* Cu$_2$InPd$_2$Sn (I4mm, no. 107): PBEsol computed bandgap 0.00 eV
* TaPd6Cu5, (010) film, about 12 Å thick ({110} on the underlying tetragonal axes), with Ni for the outermost Cu: HSE06 computed bandgap 0.00 eV
* AuCo$_4$Cu$_5$Hf$_6$ (Amm2, no. 38): HSE06 computed bandgap 0.00 eV
* ThSi2-type YSi2 (I41/amd), (110) surface, 11.1 Å film: HISS computed bandgap 0.00 eV [measured: bulk YSi2 (phase not stated): band gap 0 eV (metallic, no gap)]